At the PBE0-D3(BJ)//ωB97X-D3(BJ) level, the gas-phase dissociative electron attachment e⁻ + In(O)Me → InMe + O⁻ (remark: not checked against measurements) shows a thermochemical threshold at 0 K of 1.92 eV.
At the r2SCAN-D4//ωB97X-D3(BJ) level, Cl atom elimination from TaCl2 upon gas-phase electron capture to leave the TaCl⁻ anion (remark: not checked against measurements; includes a large, rough spin-orbit shift; a ground state's spin is unsure) shows a thermochemical threshold at 0 K of 4.19 eV.
According to PBE0-D3(BJ)//ωB97X-D3(BJ), the reaction NbOF2(g) + e⁻ → NbF2⁺(g) + O⁻(g) + e⁻ (remark: not checked against measurements) has a thermochemical threshold at 0 K of 13.78 eV.
At the ωB97M-V//ωB97X-D3(BJ) level, the gas-phase dissociative ionization e⁻ + hmds → (CH3)2SiNSi(CH3)3⁺ + CH3 + 2 e⁻ (parent molecule: bis(trimethylsilyl)aminyl radical) (remark: not checked against measurements) shows a thermochemical threshold at 0 K of 9.37 eV.
At the r2SCAN-D4//ωB97X-D3(BJ) level, the gas-phase dissociative electron attachment e⁻ + IrHCl → IrH + Cl⁻ (remark: not checked against measurements) shows a thermochemical threshold at 0 K of -0.09 eV.
At the r2SCAN-D4//ωB97X-D3(BJ) level, the electron-impact fragmentation of RuBr2(CO)2 gas into the anion RuBr2(CO)⁻ and the cation CO⁺ (remark: not checked against measurements) shows a thermochemical threshold at 0 K of 12.66 eV.
At the B2GP-PLYP-D3(BJ)//ωB97X-D3(BJ) level, the gas-phase dissociative electron attachment e⁻ + HtBu-amd → (CH3)2CNHC(CH3)NC(CH3)3 + CH3⁻ (parent molecule: N,N'-di-tert-butylacetamidine) (remark: not checked against measurements) shows a thermochemical threshold at 0 K of 3.47 eV.
According to ωB97M-V//ωB97X-D3(BJ), the gas-phase dissociative ionization e⁻ + In(allyl)Me → InMe⁺ + allyl + 2 e⁻ (remark: not checked against measurements) has a thermochemical threshold at 0 K of 7.92 eV.
At the B2GP-PLYP-D3(BJ)//ωB97X-D3(BJ) level, the gas-phase dissociative electron attachment e⁻ + Hdmpd → (CH3)2CCHCCH2 + CH3⁻ (parent molecule: 2,4-dimethyl-1,3-pentadiene) (remark: not checked against measurements) shows a thermochemical threshold at 0 K of 3.70 eV.
According to PBE0-D3(BJ)//ωB97X-D3(BJ), the dissociation of an isolated CCl2BrI molecule into CClBrI and Cl⁻ upon capture of a free electron (remark: not checked against measurements) has a thermochemical threshold at 0 K of -0.76 eV.
At the B2GP-PLYP-D3(BJ)//ωB97X-D3(BJ) level, the gas-phase dissociative electron attachment e⁻ + GeH2(iPr) → GeH(iPr)⁻ + H (remark: not checked against measurements) shows a thermochemical threshold at 0 K of 1.50 eV.
At the ωB97M-V//ωB97X-D3(BJ) level, neutral loss of SiH3 on electron ionization of gaseous Sc(SiH3)Cl2 (products: ScCl2⁺ + SiH3 + 2 e⁻) (remark: not checked against measurements) shows a thermochemical threshold at 0 K of 9.52 eV.
At the r2SCAN-D4//ωB97X-D3(BJ) level, the gas-phase dissociative electron attachment e⁻ + GeFBr2 → GeFBr⁻ + Br (remark: not checked against measurements) shows a thermochemical threshold at 0 K of 0.24 eV.
According to CCSD(T)//ωB97X-D3(BJ), the gas-phase dissociative electron attachment e⁻ + MoCp(CO) → Mo(CO) + Cp⁻ (remark: not checked against measurements; some of this molecule's thresholds have a large triples correction; a ground state's spin is unsure) has a thermochemical threshold at 0 K of 2.52 eV.
At the B2GP-PLYP-D3(BJ)//ωB97X-D3(BJ) level, the dissociation of an isolated MoCl6 molecule into MoCl5 and Cl⁻ upon capture of a free electron (remark: not checked against measurements) shows a thermochemical threshold at 0 K of -1.90 eV.
At the PBE0-D3(BJ)//ωB97X-D3(BJ) level, the gas-phase ion-pair formation e⁻ + Ta(CH2Ph)Cl4 → Ta(CH2Ph)Cl3⁺ + Cl⁻ + e⁻ (remark: not checked against measurements) shows a thermochemical threshold at 0 K of 6.52 eV.
At the ωB97M-V//ωB97X-D3(BJ) level, the dissociative (e,2e) reaction of gas-phase FeOCl2 leading to neutral FeOCl and the Cl⁺ ion (remark: not checked against measurements; the double hybrid and the other functionals disagree; a ground state's spin is unsure) shows a thermochemical threshold at 0 K of 15.18 eV.
At the CCSD(T)//ωB97X-D3(BJ) level, the gas-phase electron–NbI4 collision process yielding the NbI3⁺ fragment ion, a neutral I atom and 2 free electrons (remark: not checked against measurements; includes a large, rough spin-orbit shift) shows a thermochemical threshold at 0 K of 10.11 eV.
According to ωB97M-V//ωB97X-D3(BJ), the gas-phase dissociative electron attachment e⁻ + ZrCl3(OtBu) → ZrCl3 + OtBu⁻ (remark: not checked against measurements) has a thermochemical threshold at 0 K of 3.36 eV.
At the ωB97M-V//ωB97X-D3(BJ) level, the gas-phase ion-pair formation e⁻ + TaF5(OMe2) → TaF5⁻ + Me2O⁺ + e⁻ (remark: not checked against measurements) shows a thermochemical threshold at 0 K of 9.68 eV.
According to r2SCAN-D4//ωB97X-D3(BJ), the gas-phase dissociative ionization e⁻ + SnF4(NMe3) → SnF3(NMe3) + F⁺ + 2 e⁻ (remark: not checked against measurements) has a thermochemical threshold at 0 K of 22.30 eV.
According to CCSD(T)//ωB97X-D3(BJ), the Mn⁺ + OH + 2e⁻ product channel in the electron ionization of gas-phase Mn(OH) (remark: not checked against measurements) has a thermochemical threshold at 0 K of 10.75 eV.
According to r2SCAN-D4//ωB97X-D3(BJ), the dissociation of an isolated CHFBrI molecule into CHFI and Br⁻ upon capture of a free electron (remark: not checked against measurements) has a thermochemical threshold at 0 K of -0.69 eV.
According to CCSD(T)//ωB97X-D3(BJ), the reaction SnOCl(g) + e⁻ → SnCl⁺(g) + O⁻(g) + e⁻ (remark: not checked against measurements) has a thermochemical threshold at 0 K of 9.11 eV.